Simulation summary

Q: What does WC give for a (10-10)-oriented TaTi2C2N surface in No. 164 (8.0 Å film)?
A: The density of states within about 0.2 eV of the Fermi energy is 0.440 states/eV per atom.

Q: What does r²SCAN+SOC give for the (10-10) surface of Sc3RuPt2 in P-3m1 (15.8 Å film)?
A: The density of states within about 0.2 eV of the Fermi energy is 0.499 states/eV per atom.

Task: estimate the MVS result for a (1 0 0)-oriented InTa4 surface in No. 12 (13.5 Å film).
Answer: density of states within about 0.2 eV of the Fermi energy 1.111 states/eV per atom

Q: What does PBEsol+SOC give for a (100)-oriented film of PdLa3 (about 7 Å thick)?
A: The density of states within about 0.2 eV of the Fermi energy is 1.279 states/eV per atom.